DFT results

14H-PbI2 (space group P3m1), sheet, 4 layers / rVV10 / cleavage energy Ecl: 0.26 J/m2
Sr6AgIn (space group No. 12) / MS0 / average DOS within approximately ±0.4 eV of the Fermi level: 0.906 states/eV per atom